Calculated properties

4H-silicon carbide, interstitial oxygen atom (O_i), 4H polytype, charge -1, spin 1/2, about Cs symmetry by DD-PBE0 on HSE06 geometries (remark: this charge is never the stable one; probably depends on the cell's size) → net spin on all the C atoms 0.31 electrons, net spin on all the O atoms 0.01 electrons, net spin on all the Si atoms 0.68 electrons